Simulation summary

Within PBEsol+D3(BJ), Ge is found to have a calculated smallest valence-to-conduction band gap at the same k-point of 0.174 eV. C (Fd-3m) (+3% biaxial strain in the (001) plane) was studied in GFN1-xTB (tight binding), where its frequency of the lowest Γ-point optical mode (negative values denote imaginary frequencies) equals 1254 cm^-1.